Computed values

1. ordered MgS$_{0.5}$Te$_{0.5}$ in R3m: DSH calculated direct gap E$_g$,dir 3.111 eV